DFT results

Compound, Symmetry, Case, Method, Result
YRh₂Zn₃, P6/mmm, -, HSE, lowest optical phonon at the zone centre (negative if imaginary) 91.99 cm⁻¹
NiCuAl₂, Cmme, -, HSE, lowest optical phonon at the zone centre (negative if imaginary) 103.3 cm⁻¹
ZnHgSSe, P3m1, "-4.5% biaxial strain in the (10-10) plane, other dimensions held", Stillinger-Weber (force field), lowest optical phonon at the zone centre (negative if imaginary) 67.73 cm⁻¹
Mg₄Co₂NiZn, R-3m, -, GGA-PBEsol, lowest optical phonon at the zone centre (negative if imaginary) 99.57 cm⁻¹
Sn₂ZrO₄, P4₂/mbc, -, GGA-PBEsol, lowest optical phonon at the zone centre (negative if imaginary) 43.61 cm⁻¹; mean electronic relative permittivity 5.596; long-wavelength refractive index (mean over directions) 2.366
NbAuMg, P6₃/mmc, -, PET-MAD-S 1.6 (machine-learned potential), lowest optical phonon at the zone centre (negative if imaginary) 63.84 cm⁻¹
Y₂CoPd₃, R-3m, -, MACE-MPA-0 (machine-learned potential), lowest optical phonon at the zone centre (negative if imaginary) 51.38 cm⁻¹
Ti₃Ag₂Al, P4/mmm, -, GGA-PBEsol, lowest optical phonon at the zone centre (negative if imaginary) 82.58 cm⁻¹